Q: What does ωB97M-V//ωB97X-D3(BJ) give for the gas-phase dissociation ZnEt2(AsH3)⁺ → ZnEt2 + AsH3⁺ (remark: not checked against measurements)?
A: The ΔE_diss(0 K) is 2.21 eV.

Task: estimate the ωB97M-V//ωB97X-D3(BJ) result for gaseous IrOBr2 (name: dibromooxoiridium).
Answer: energy change on structural relaxation of the cation after vertical ionization -0.21 eV and energy of the relaxed anion relative to the anion at the neutral geometry -0.57 eV

Task: estimate the r2SCAN+rVV10 with HSE06 band edges result for interstitial Mg in AlSb in F-43m (in the growth that favours it most, with chemical potentials relative to the elements of -0.5 eV for Mg) (remark: a lower state may be missing; not checked against measurements).
Answer: defect formation energy ΔH_D,q (q = +2, E_F = E_V) 0.10 eV, defect formation energy ΔH_D,q (q = +1, E_F = E_V) 1.13 eV and defect formation enthalpy with the Fermi energy at midgap 1.85 eV

Q: What does RPBE on rescaled rev-vdW-DF2 geometries give for a single P_Co defect in the first atomic layer of CoSi2(110) (Co/Si termination) (remark: the same calculation in rev-vdW-DF2 missed its lab check on pure metals)?
A: The reaction energy for substituting P for Co, consuming PH3(g) and releasing 3/2 H2(g) and ferromagnetic Co(s) is 0.40 eV and the segregation energy relative to the equivalent site 3.8 Å below the surface (negative if this site is favored) is -1.33 eV.

Task: estimate the r2SCAN meta-GGA result for Si substituting for Al at the Σ3 (112)[1-10] symmetric tilt grain boundary in CsCl-type IrAl (one solute atom per 0.88 nm²) (remark: not checked against measurements).
Answer: Rice-Wang strengthening energy per solute atom (positive = strengthening, negative = embrittling), solute in its most stable site on either fracture surface -0.98 eV, change in work of separation per area, solute in the most favourable surface site on either side of the fracture -0.18 J/m² and E_seg^FS (substitutional in bulk IrAl → lowest-energy site on either fracture surface, negative = bound) -1.47 eV

Task: estimate the transition-state theory on RPBE//r2SCAN+rVV10 result for the reaction Mg (adatom) + Ga (top layer) → Mg (top layer) + Ga (adatom) (an adatom's exchange into the top layer) on clean GaN(10-10) (1.32 nm² cell) (remark: not checked against measurements).
Answer: lg(k/s⁻¹) at 700 °C 9.4, lg(k/s⁻¹) at 900 °C 10.0 and lg(k/s⁻¹) at 1100 °C 10.4

Task: estimate the PBE0-D3(BJ)/SMD//B3LYP-D4 result for the process H2O2 + Si(OH)(SiH3)3 → Si(OH)(OOH)(SiH3)2 + SiH4 in the aqueous phase (in pure water, 1 M undissociated molecules, continuum solvation only) (remark: checked against only a few measurements).
Answer: reaction Gibbs energy Δ_rG at 25 °C -59.3 kJ mol⁻¹

Task: estimate the HSE06 ΔSCF on r2SCAN+rVV10 geometries result for an N atom (bonded to 2 C and Si; accepting an H bond from O) of intact adsorbed SiMe2(NMe2)2 on am-InGaZnO4 with a surface OH concentration of 6.9 per nm² (adsorption density 0.86 nm⁻²) (remark: its lab check passed, but had no case like this; one small patch, and a learned potential made the glass; the surface is metastable, as it has a lower form; a bond of the surface opens).
Answer: BE(N 1s) relative to E_vac of the surface prior to adsorption (single-line experimental calibration) 403.82 eV

Task: estimate the scalar-relativistic r2SCAN result for the isolated neutral Ru–Ir diatomic system (lowest-energy state found, separate α and β spatial orbitals).
Answer: number of excess majority-spin electrons at a distance of 0.9 Å 3, number of excess majority-spin electrons at a distance of 1 Å 3, number of excess majority-spin electrons at a distance of 1.1 Å 1, number of excess majority-spin electrons at a distance of 1.2 Å 1, number of excess majority-spin electrons at a distance of 1.3 Å 1 and number of excess majority-spin electrons at a distance of 1.4 Å 1

Q: What does rev-vdW-DF2 give for the reaction Rh(cod)(Cp)* → Rh(cyclo[CCHCHCHCH])(cod)* + H* on Rh(111) precovered with 5.1 O per nm² (1.57 nm² cell, cod: 1,5-cyclooctadiene) (remark: this method missed its lab check on clean surfaces' barriers; the barrier may be too high, as the path starts above the reactants' lowest state; any barrier to entering the layer is left out)?
A: The apparent activation energy relative to the gas-phase reactant is -0.90 eV.

Q: What does CCSD(T)//ωB97X-D3(BJ) give for the gas-phase dissociative electron attachment e⁻ + phenol → OPh⁻ + H (remark: not checked against measurements)?
A: The thermochemical reaction threshold ΔE(0 K) is 1.45 eV.

Task: estimate the LAK on r2SCAN geometries result for a Ga atom (neighbours O at 1.82, 1.82 and 1.87 Å; nearest metal Zn at 2.71 Å; 1.87 Å from the defect) at an O vacancy (charge +1; the missing O was bonded to 2 Ga and 1 Zn; nearest metals Ga at 1.9 Å, Zn at 2.2 Å, Ga at 2.9 Å, Ga at 3.0 Å and Ga at 3.6 Å) in amorphous Ga-Zn-O with Ga:Zn = 1:1 (remark: a learned potential made the glass; this form is never the stable one in HSE06).
Answer: atomic s spin population ρ_s in the PAW sphere 0.039 electrons, on-site p spin magnetisation within the PAW radius 0.071 electrons and d-orbital spin population in the atom's PAW sphere 0.014 electrons